Calculated properties

r²SCAN+rVV10 with HSE06 band edges run on R-3m Sb2Te2Se(0001)/P63/mmc MoTe2(0001) interface finished: barrier height for holes going from Sb2Te2Se to MoTe2 = 0.496 eV, barrier height for electrons going from MoTe2 to Sb2Te2Se = -0.506 eV